{"compound": "Sb2SeTe2", "space_group": "C2/m", "system": "isolated sheet, thickness of 2 layers", "method": "rev-vdW-DF2", "ionisation energy [eV]": 5.10}